Calculated properties

| Formula | Symmetry | Case | Method | CBM depth below vacuum [eV] |
|---|---|---|---|---|
| Pt₃PdSe₈ | R3̄m | atomically thin sheet, 1 ML | rev-vdW-DF2 | 4.7 |
| ordered CdSe₀.₄Te₀.₆ | Imm2 | (100) face, thickness t = 4.5 Å | GGA-PBEsol | 3.6 |